Simulation summary

ZrAgInSn in Pmmm by DFT (r2SCAN) => Zr-site V_zz -0.90 ×10²¹ V/m², asymmetry parameter of the electric field gradient at Zr 0.16, Zr quadrupolar coupling constant C_Q (absolute value) 3.84 MHz, position of the highest-frequency peak in the zirconium NQR spectrum 1.15 MHz, Ag-site V_zz 5.63 ×10²¹ V/m², asymmetry parameter of the electric field gradient at Ag 0.53
Bi2 Cu1 Ir1 O6 in P1̄ by r2SCAN+U => net magnetization 0.008 T, degree of spin polarisation at the Fermi energy -2 %
Sr2(PO4)I in P21/c by DFT (r2SCAN) => elastic constant C44 32.5 GPa, elastic constant C55 18.0 GPa, elastic constant C66 12.1 GPa, elastic constant C15 3.0 GPa, elastic constant C25 -5.6 GPa, elastic constant C35 -5.9 GPa
Y3Ru2Hg in P4/mmm by DFT (r2SCAN) => real permittivity ε′ at 633 nm -0.74, ε_2 at 633 nm 15